At the r2SCAN level, Sc substituting for Hf in CaY2HfAs4 (space group P2/m, No. 10) (1 out of 4) shows a cell length a of 6.993 angstrom, a lattice parameter b of 4.054 angstrom, a c of 7.068 angstrom, an average of the 6 shortest interatomic distances from the doping site of 2.829 angstrom and a per-atom volume change ΔV/V0 of 0.594 %.